DFT results

AsS$_3$Sc$_4$ in I4/mmm, tetragonal, (100)-oriented surface, 5.2 Å thin film by hybrid DFT (HSE06) -> E$_{vac}$ − E$_F$ 3.10 eV
Mg2Cd2ZnS5 in Imm2, (100) surface, 6.0 Å film by HSE12s+SOC -> computed lowest direct bandgap 3.204 eV